Calculated properties

Within r2SCAN+rVV10, the ligand transfer F* + HI → I* + HF, which hands I to the added Al atom (originally bonded to 5 F) on α-AlF3(01-12) with one extra AlF3 formula unit (surface area of 1.92 nm² per cell) is found to have an interatomic I-Al distance in the activated complex (bond made by the reaction) of 2.87 Å, an interatomic H-F distance in the activated complex (bond made by the reaction) of 1.14 Å, a hydrogen-iodine distance in the transition-state geometry, for the bond that breaks of 1.90 Å, a fluorine-aluminum distance in the transition-state geometry, for the bond that breaks of 1.81 Å and a lower limit of the imaginary vibrational frequency at the transition state of 222 cm-1.